| formula | system | theory | avg. C-host bond length (top atomic layer) [angstrom] | mean length of the C atom's bonds to the host (in the second atomic layer (a fourfold site next to two anions)) [Å] | mean length of the C atom's bonds to the host (in the second atomic layer (a threefold site next to one anion)) [Å] | mean length of the C atom's bonds to the host in the fourth atomic layer [angstrom] | mean distance from carbon in the sixth atomic layer to its bonded host neighbours [angstrom] | mean length of the C atom's bonds to the host (in the eighth atomic layer) [Å] |
|---|---|---|---|---|---|---|---|---|
| clean GaAs(001)-c(4×4)β, strained by −3.0% in its plane | neutral C atom on As's site, in-plane supercell area 1.20 nm² | r2SCAN+rVV10 | 1.95 | 2.03 | 1.95 | 1.98 | 2.01 | 2.01 |